Simulation summary

At the LDA level, Pt4Ag4Mg3Pb (space group Pmm2) shows an average nearest-neighbor distance around Mg (CN = 16) of 3.142 angstrom.